Calculated properties

- a-HfO2 (6.7 F/nm²), surface Hf atom (bonded to 5 O and F, and to C of the adsorbate; 3.3 Å below the adsorbate-free surface's top heavy atom) beside intact adsorbed GaMe3, surface coverage 0.84 nm⁻²: HSE06 ΔSCF on r2SCAN+rVV10 geometries (remark: its lab check passed, but had no case like this; one small patch, and a learned potential made the glass; the surface is metastable, as it has a lower form; its calibration, in a metal, may not carry over; less sure for a transition metal in a compound) Hf 4f7/2 binding energy (referenced to the vacuum level of the adsorbate-free surface, calibrated to one measured line) 22.71 eV